{"formula": "zinc oxide (ZnO)", "case": "Cu–Zn complex (Cu_Zn–Znᵢ)", "xc": "DFT (r2SCAN)", "remark": "Cu_Zn–Zn_i(+2) has rearranged away from the named sites", "pairing energy for Cu_Zn× + Znᵢ•• ⇌ (Cu_Zn-Znᵢ)•• (positive means attraction) [eV]": 0.71}
{"formula": "rutile germanium dioxide", "sg": "#136", "case": "As–As complex (As_Ge–As_Ge)", "xc": "PBE0", "pairing energy for As_Ge• + As_Ge• ⇌ (As_Ge-As_Ge)•• (positive means attraction) [eV]": -0.33, "pairing energy for As_Ge′ + As_Ge• ⇌ (As_Ge-As_Ge)× (positive means attraction) [eV]": 0.65}
{"formula": "monoclinic hafnium oxide", "sg": "#14", "case": "Zr–F complex (Zr_Hf–Fᵢ)", "xc": "PBE0", "remark": "Zr_Hf–F_i(+1) can rearrange into a lower defect; Zr_Hf–F_i can rearrange into a lower defect; F_i(+1) can rearrange into a lower defect; F_i can rearrange into a lower defect", "pairing energy for Zr_Hf× + Fᵢ• ⇌ (Zr_Hf-Fᵢ)• (positive means attraction) [eV]": 0.03}
{"formula": "α-quartz silica", "case": "B–B complex (B_Si–B_Si)", "xc": "PBE0", "remark": "the host may rearrange around B_Si–B_Si(0)", "pairing energy for B_Si× + B_Si× ⇌ (B_Si-B_Si)× (positive means attraction) [eV]": 2.00}
{"formula": "bixbyite scandium oxide", "case": "N–Si complex (N_O–Si_Sc)", "xc": "PBE0", "pairing energy for N_O′ + Si_Sc′ ⇌ (N_O-Si_Sc)′′ (positive means attraction) [eV]": 0.49}
{"formula": "gallium nitride (GaN)", "case": "C–Sn complex (C_Ga–Sn_Ga)", "xc": "hybrid DFT (HSE06)", "pairing energy for C_Ga• + Sn_Ga• ⇌ (C_Ga-Sn_Ga)•• (positive means attraction) [eV]": -0.34, "pairing energy for C_Ga• + Sn_Ga• + 2 e⁻ ⇌ (C_Ga-Sn_Ga)× (positive means attraction) [eV]": 1.71}
{"formula": "cubic Y2O3", "sg": "Ia-3", "case": "N on O's site next to N on O's site", "xc": "hybrid DFT (HSE06)", "pairing energy for E_F at midgap (positive means attraction) [eV]": 1.15, "pairing energy for E_F at the CBM (positive means attraction) [eV]": -0.29, "pairing energy for neutral pair from neutral constituents (positive means attraction) [eV]": 1.02}
{"formula": "fluorite calcium fluoride", "case": "F–F complex (Fᵢ–Fᵢ)", "xc": "DFT (r2SCAN)", "remark": "the host may rearrange around F_i(+1)", "pairing energy for Fᵢ× + Fᵢ• ⇌ (Fᵢ-Fᵢ)• (positive means attraction) [eV]": 0.36}
{"formula": "alpha-alumina", "case": "Zn–vacancy complex (Zn_Al–V_Al)", "xc": "hybrid DFT (HSE06)", "remark": "Zn_Al–v_Al can rearrange into a lower defect; v_Al can rearrange into a lower defect", "pairing energy for Zn_Al′ + V_Al× ⇌ (Zn_Al-V_Al)′ (positive means attraction) [eV]": 0.28, "pairing energy for Zn_Al′ + V_Al′ ⇌ (Zn_Al-V_Al)′′ (positive means attraction) [eV]": -0.02, "pairing energy for Zn_Al′ + V_Al′′ ⇌ (Zn_Al-V_Al)′′′ (positive means attraction) [eV]": -0.35}
{"formula": "beta-silicon nitride", "case": "Si–Si complex (Si_N–Si_N)", "xc": "hybrid DFT (HSE06)", "remark": "Si_N–Si_N(-4) may not be converged; some electrons of Si_N–Si_N(-4) may be the host's own", "pairing energy for E_F at the CBM (positive means attraction) [eV]": 0.96}
{"formula": "3C-silicon carbide", "case": "Al–vacancy complex (Al_Si–V_Si)", "xc": "hybrid DFT (HSE06)", "remark": "Al_Si–v_Si(-1) can rearrange into a lower defect; Al_Si–v_Si can rearrange into a lower defect; v_Si can rearrange into a lower defect", "pairing energy for E_F at midgap (positive means attraction) [eV]": -0.10}
{"formula": "IGZO (InGaZnO₄)", "sg": "#10", "case": "Al–N complex (Al_Ga–N_O), atomically ordered alloy", "xc": "DFT (r2SCAN)", "remark": "Al_Ga–N_O(+4) has rearranged away from the named sites; Al_Ga–N_O(+4) may not be converged; N_O(+4) may not be converged", "pairing energy for Al_Ga× + N_O•••• ⇌ (Al_Ga-N_O)•••• (positive means attraction) [eV]": -0.01}
{"formula": "diamond cubic Si", "sg": "Fd-3m", "case": "Ga on Si's site next to interstitial Cr", "xc": "hybrid DFT (HSE06)", "pairing energy for E_F at the VBM (positive means attraction) [eV]": 0.86, "pairing energy for E_F at midgap (positive means attraction) [eV]": 0.60, "pairing energy for E_F at the CBM (positive means attraction) [eV]": 0.60, "pairing energy for neutral pair from neutral constituents (positive means attraction) [eV]": 1.73}
{"formula": "m-zirconia", "case": "Al–Ta complex (Al_Zr–Ta_Zr)", "xc": "PBE0", "pairing energy for Al_Zr× + Ta_Zr• ⇌ (Al_Zr-Ta_Zr)• (positive means attraction) [eV]": 0.15, "pairing energy for Al_Zr′ + Ta_Zr• ⇌ (Al_Zr-Ta_Zr)× (positive means attraction) [eV]": 0.38, "pairing energy for Al_Zr′ + Ta_Zr× ⇌ (Al_Zr-Ta_Zr)′ (positive means attraction) [eV]": 0.14}
{"formula": "aluminum nitride (AlN)", "case": "vacancy–H complex (V_N–Hᵢ)", "xc": "PBE0", "remark": "the atom fills the vacancy", "pairing energy for V_N• + Hᵢ• ⇌ (V_N-Hᵢ)•• (positive means attraction) [eV]": 1.35}
{"formula": "monoclinic gallium oxide", "case": "F–O complex (F_O–Oᵢ)", "xc": "hybrid DFT (HSE06)", "remark": "the host may rearrange around F_O–O_i(+2)", "pairing energy for F_O• + Oᵢ• ⇌ (F_O-Oᵢ)•• (positive means attraction) [eV]": -0.18}
{"formula": "HfZrO4", "sg": "Pc", "case": "F on O's site next to Ga on Hf's site, an ordered alloy", "xc": "hybrid DFT (HSE06)", "remark": "the host may rearrange around F_O–Ga_Hf(-2)", "pairing energy for F_O′ + Ga_Hf′ ⇌ (F_O-Ga_Hf)′′ (positive means attraction) [eV]": 1.09}
{"formula": "h-boron nitride", "case": "Mg–vacancy complex (Mg_B–V_B)", "xc": "hybrid DFT (HSE06)", "remark": "Mg_B–v_B(0) can rearrange into a lower defect; Mg_B–v_B(0) has rearranged away from the named sites; Mg_B–v_B can rearrange into a lower defect; v_B can rearrange into a lower defect", "pairing energy for Mg_B× + V_B× ⇌ (Mg_B-V_B)× (positive means attraction) [eV]": 3.37}
{"formula": "cubic indium oxide", "case": "Mo–Zn complex (Mo_In–Zn_In)", "xc": "hybrid DFT (HSE06)", "pairing energy for Mo_In••• + Zn_In′ ⇌ (Mo_In-Zn_In)•• (positive means attraction) [eV]": 1.39, "pairing energy for Mo_In•• + Zn_In′ ⇌ (Mo_In-Zn_In)• (positive means attraction) [eV]": 1.03}
{"formula": "2H-tungsten disulfide", "sg": "#194", "case": "N–vacancy complex (N_S–V_W)", "xc": "hybrid DFT (HSE06)", "pairing energy for N_S× + V_W× ⇌ (N_S-V_W)× (positive means attraction) [eV]": -0.02, "pairing energy for N_S′ + V_W× ⇌ (N_S-V_W)′ (positive means attraction) [eV]": 0.01, "pairing energy for N_S′ + V_W′ ⇌ (N_S-V_W)′′ (positive means attraction) [eV]": -0.53}
{"formula": "cadmium telluride (CdTe)", "case": "Na–P complex (Na_Cd–P_Te)", "xc": "hybrid DFT (HSE06)", "remark": "the host may rearrange around Na_Cd–P_Te(0); a lower state of Na_Cd–P_Te(0) may be missing; the host may rearrange around P_Te(+1)", "pairing energy for Na_Cd′ + P_Te• ⇌ (Na_Cd-P_Te)× (positive means attraction) [eV]": 0.72}
{"formula": "germanium (Ge)", "case": "As–O complex (As_Ge–Oᵢ)", "xc": "DFT (r2SCAN)", "pairing energy for As_Ge• + Oᵢ× ⇌ (As_Ge-Oᵢ)• (positive means attraction) [eV]": 0.15}
{"formula": "rhombohedral perovskite lanthanum aluminate", "case": "vacancy–H complex (V_Al–Hᵢ)", "xc": "hybrid DFT (HSE06)", "remark": "the host may rearrange around v_Al–H_i(+1)", "pairing energy for V_Al× + Hᵢ• ⇌ (V_Al-Hᵢ)• (positive means attraction) [eV]": 1.84}
{"formula": "magnesium oxide (MgO)", "case": "Al–B complex (Al_Mg–B_Mg)", "xc": "DFT (r2SCAN)", "remark": "Al_Mg–B_Mg(-1) has rearranged away from the named sites; Al_Mg–B_Mg can rearrange into a lower defect; some electrons of B_Mg(-2) may be the host's own", "pairing energy for Al_Mg• + B_Mg′′ ⇌ (Al_Mg-B_Mg)′ (positive means attraction) [eV]": 1.51}
{"formula": "hafnium silicate (HfSiO₄)", "sg": "#141", "case": "vacancy–vacancy complex (V_Hf–V_O)", "xc": "PBE0", "remark": "v_Hf–v_O(-4) may not be converged; v_Hf(-4) may not be converged", "pairing energy for V_Hf′′′′ + V_O× ⇌ (V_Hf-V_O)′′′′ (positive means attraction) [eV]": 0.89}
{"formula": "hexagonal La2O3", "sg": "P-3m1", "case": "vacancy of O next to a vacancy of O", "xc": "hybrid DFT (HSE06)", "remark": "v_O–v_O(+4) may not be converged", "pairing energy for Fermi level at the host's own trapped hole's level (positive means attraction) [eV]": -0.80, "pairing energy for E_F at midgap (positive means attraction) [eV]": -0.80}